Computed values

Q: What does HSE06+D3(BJ) give for CuSn$_{3}$O$_{4}$ [I4mm] (remark: not the ground state; doubtful: it includes the strain energy of another functional's geometry)?
A: The E$_{form}$ is -1.06 eV per atom.